Simulation summary

When one impact of a neutral 25 eV Br atom on bare monoclinic HfO2(-111) (incident along the normal, aimed at a point 0.1 Å from the highest Hf atom, on a line that passes 1.69 Å from O at the top and 0.10 Å from Hf 0.9 Å below the top, slab at 0 K) is calculated with r²SCAN molecular dynamics (remark: not checked against measurements; one trajectory, not a mean), the number of unhealed bond breaks in the slab is 0.00.

When one impact of a neutral 50 eV Ar atom on free sheet of graphene (incident at 75° from the normal, on a line that passes 1.77 Å from C at the top and 1.39 Å from C at the top, slab at 0 K) is calculated with r²SCAN molecular dynamics (remark: not checked against measurements; one trajectory, not a mean), the number of unhealed bond breaks in the slab is 0.00.